DFT results

LDA gives tetragonal InSc$_{2}$AlN$_{4}$ [P$\bar{4}$m2] ((001)-plane biaxial strain: -0.75%) (remark: doubtful) a hole eff. mass (directional harmonic avg.) of 4.591 m_e.